Calculated properties

r2SCAN predicts that orthorhombic InPuO$_{4}$ in No. 65 has a formation energy of -2.50 eV atom⁻¹. r2SCAN gives monoclinic FeCoAs$_{4}$ in No. 10 a formation energy of -0.21 eV atom⁻¹. r2SCAN predicts that orthorhombic Ru$_{2}$Rh$_{3}$Pt$_{3}$ in No. 71 has a formation energy of -0.03 eV atom⁻¹. r2SCAN+rVV10 predicts that monoclinic TlAuSnS$_{3}$ in No. 11 has a formation energy of -0.37 eV atom⁻¹. r2SCAN+rVV10 gives monoclinic C$_{16}$H$_{12}$F$_{5}$NO$_{2}$ in No. 4 a formation energy of -0.41 eV atom⁻¹. r2SCAN predicts that tetragonal HfPd$_{4}$Zn$_{2}$Sn in No. 123 has a formation energy of -0.56 eV atom⁻¹. r2SCAN gives orthorhombic CaBiAlO$_{4}$ in No. 63 a formation energy of -2.50 eV atom⁻¹. r2SCAN+U+rVV10 predicts that monoclinic LiV$_{3}$OF$_{11}$ in No. 4 has a formation energy of -2.97 eV atom⁻¹. r2SCAN predicts that hexagonal Ta$_{5}$Ge$_{3}$C in No. 193 has a formation energy of -0.47 eV atom⁻¹. r2SCAN gives orthorhombic Ca$_{4}$Ga$_{3}$Al in No. 25 a formation energy of -0.47 eV atom⁻¹. r2SCAN predicts that AgCu2TeS in P21/m has a formation energy of -0.12 eV atom⁻¹. r2SCAN+rVV10 gives rhombohedral Tl$_{5}$BrCl$_{4}$ in No. 166 a formation energy of -1.12 eV atom⁻¹.